Calculated properties

Within r²SCAN molecular dynamics, the recoil ejection of HfF from the surface of initially bare amorphous HfO2, then modified (added HF: 0.8 per nm²) (kick along the outward normal to the group HfF as a whole, which has 5 Hf-O bonds to the surface and whose Hf lies 2.00 Å below the highest atom, 1.19 nm² cell at 0 K, one trajectory after a recoil of 27.29 eV, the departing fragment being the kicked atoms with any ligands that hung on them, less any that have broken away) (remark: a learned potential made the glass) is found to have a height of the departing fragment above its starting position at 10.3 fs of 0.53 Å, a height of the departing fragment above its starting position at 20.8 fs of 1.04 Å, a height of the departing fragment above its starting position at 31.3 fs of 1.51 Å, a height of the departing fragment above its starting position at 44.8 fs of 2.06 Å, a height of the departing fragment above its starting position at 58.3 fs of 2.53 Å and a height of the departing fragment above its starting position at 73.3 fs of 3.01 Å.